{"formula": "Al₂AsP", "sg": "P4̄m2, #115", "xc": "RPBE", "remark": "doubtful: it includes the strain energy of another functional's geometry", "energy relative to the composition-weighted average of AlP and AlAs in their F4̄3m forms [meV per atom]": 9.048}